clean Si(111)-2×2 with adatoms, band of the antisymmetric B-H stretch of BH3 bonded to Si (2 modes per cell) at the reacting site after the step B2H6(g) → BH3* + BH3(g) (at an adatom and the nearest rest atom (bare Si and bare Si)), A_cell = 1.5 nm²
functional: r2SCAN+rVV10
remark: not checked against measurements; this method's intensities are noisy on Si and Ge, and weak ones by twofold or more; the product may have lower forms
out-of-plane IR intensity per cell: 0.4 km/mol

alpha-cristobalite SiO₂ (101) surface carrying 4.9 × 10¹⁴ single silanols/cm², band of the bend of OH bonded to Si (mixed with the Si-O stretch of OH bonded to Si; the lower in wavenumber of 2 such; one mode per cell) at the reacting site before the step O-H* + HfCl4 → O-HfCl3* + HCl, A_cell = 1.6 nm²
functional: rev-vdW-DF2
remark: not checked against measurements
out-of-plane IR intensity per cell: 200 km/mol

β-Si₃N₄(0001) with NH₂ and NH coverages of 6.0 and 6.0 nm⁻², band of the symmetric Si-Cl stretch of Cl bonded to Si (mixed with the skeletal bend at Si bonded to C, two Cl and N; one mode per cell) at the reacting site after the step N-H* + Si(nPr)Cl3 → N-Si(nPr)Cl2* + HCl, A_cell = 1.5 nm²
functional: rev-vdW-DF2
remark: not checked against measurements; the product may have lower forms; less sure, as it couples to atoms that were held
out-of-plane IR intensity per cell: 6.9 km/mol